DFT results

Task: estimate the HSE06+D3(BJ) result for a two-dimensional (2D) nanosheet of ordered Hf0.25Zr0.75S2 (space group P2/m, No. 10) (1 monolayer).
Answer: ionization energy 7.08 eV

Task: estimate the MACE-MPA-0 (machine-learned potential) result for an Al substitutional (Al_Nb) in bcc niobium (on 1 of 32 sublattice sites).
Answer: ΔE_sub -0.54 eV

Q: What does GGA-PBEsol give for a neutral Si vacancy in V4C2Si (space group Cmcm) (42-atom cell, from the pure elements)?
A: The defect formation enthalpy ΔH_f is 2.15 eV.

Task: estimate the r²SCAN result for a Li-for-Zn substitution (Li_Zn) (site 3 of 3) in intermetallic La2CuZn4Ga3 (space group C222, No. 21) (on 1 of 12 sublattice sites).
Answer: ΔE_sub 0.55 eV

Q: What does HSE06+D3(BJ) give for a Te-for-Br substitution (Te_Br) in CuH6N2Br (space group C2/c, No. 15) (16.7% Te substitution)?
A: The calculated largest energy gap near the Fermi level is 2.253 eV, the calculated E_LUMO − E_HOMO is 0.874 eV, the total magnetization of the cell is 1 μ_B and the maximum local spin moment is 0.295 μ_B.

Q: What does GGA-PBEsol give for an Ag-for-Ni substitution (Ag_Ni) (site 3 of 3) in intermetallic Co3Pd2Ni3 (space group P3m1, No. 156) (16.7% Ag substitution)?
A: The N(E) within ~0.4 eV of E_F is 1.173 states/eV per atom, the spin polarization P close to the Fermi level is -67.12 %, the total magnetization of the cell is 15.02 μ_B and the maximum local spin moment is 1.861 μ_B.

Task: estimate the GGA-PBEsol result for an In-for-Mn substitution (In_Mn) in MgMnHfSe4 (magnesium manganese hafnium selenide) (space group Imma, No. 74) (on 1 of 4 sublattice sites).
Answer: ΔE_sub -0.19 eV

Task: estimate the vdW-DF-C09 result for the (110) facet of Ba4P2O (space group Cmce, No. 64) (13.0 Å slab).
Answer: ionization energy 1.64 eV

Q: What does r2SCAN+rVV10 give for C2SiGe5 (space group Pm)?
A: The N(E) within ~0.4 eV of E_F is 0.049 states/eV per atom.

Q: What does r²SCAN give for Zr5Pb3Se (space group P63/mcm)?
A: The N(E) within ~0.4 eV of E_F is 0.473 states/eV per atom.

Q: What does r2SCAN+D3(BJ) give for a neutral Cu-on-S antisite defect (Cu_S) in Cu3VS2Te2 (space group Cmm2, No. 35) (supercell size: 32 atoms)?
A: The total magnetization of the cell is 1 μ_B and the maximum local spin moment is 0.878 μ_B.

Q: What does r²SCAN give for a neutral Y self-interstitial (Y_i) in intermetallic Y6Au5Sn (space group Cmmm, No. 65) (36-atom supercell, elemental reference states)?
A: The defect formation enthalpy ΔH_f is 2.68 eV.

Q: What does r²SCAN give for the (100) surface of Cs2TlCl5 (space group I4mm) (11.6 Å film)?
A: The E_vac − E_CBM is 4.78 eV.

Task: estimate the HISS result for the (311) facet of intermetallic TaW (space group Fd-3m, No. 227) (3.9 Å slab).
Answer: workfunction 3.80 eV

Q: What does r2SCAN+rVV10 give for a neutral missing Sb atom (v_Sb) (next to 2 Al and 2 In) in ordered In0.6Al0.4Sb (space group I-4m2, No. 119) (supercell size: 30 atoms) (remark: doubtful: the moment doesn't fit the electron count, so bands are partly filled on this k-mesh)?
A: The calculated E_LUMO − E_HOMO is 0.000 eV.

Q: What does HSE give for an Ag-for-Pd substitution (Ag_Pd) (11-fold site) in hexagonal Pd2Ge (space group P-62m, No. 189) (8.33% Ag substitution)?
A: The N(E) within ~0.4 eV of E_F is 0.143 states/eV per atom.

Task: estimate the GGA-PBEsol result for intermetallic Ru5Ni3 (space group C2/m, No. 12).
Answer: N(E) within ~0.4 eV of E_F 1.277 states/eV per atom

Task: estimate the PET-OMAD-S (machine-learned potential) result for the (010) surface of RbSiH3 (space group P21/m) (13.4 Å film).
Answer: γ_surf 0.16 J m-2

Q: What does HSEsol give for the (110) surface of SrPo (space group Fm-3m) (11.9 Å film)?
A: The ionization energy is 4.33 eV.

Q: What does r²SCAN give for the (11-20) facet of Sr2YSbO6 (space group R-3, No. 148) (8.8 Å slab)?
A: The calculated energy band gap is 2.87 eV.

Q: What does PBEsol+D3 give for a neutral Se self-interstitial (Se_i) in selenium (Se) (space group P2_12_12_1, No. 19) (32-atom supercell, elemental reference states) (remark: doubtful: it includes the strain energy of another functional's geometry)?
A: The defect formation enthalpy ΔH_f is -0.15 eV.

Task: estimate the GGA-PBEsol result for SrLaNiO4 (strontium lanthanum nickel oxide) (space group I4mm, No. 107).
Answer: N(E) within ~0.2 eV of E_F 0.164 states/eV per atom, spin polarization P close to the Fermi level 1.40 % and maximum local spin moment 0.185 μ_B

Task: estimate the mTASK result for a neutral missing Se atom (v_Se) (site 2 of 6) in NbWSe3Te (space group P3m1, No. 156) (supercell size: 48 atoms) (remark: doubtful: the cells may differ in a second way, such as a distortion that only some of them made, so their differences needn't come from the stated change).
Answer: N(E) within ~0.4 eV of E_F 0.433 states/eV per atom

Q: What does GGA-PBEsol give for the (001) surface of cotunnite PbCl2 (space group Pnma) (10.0 Å film)?
A: The γ_surf is 0.31 J m-2.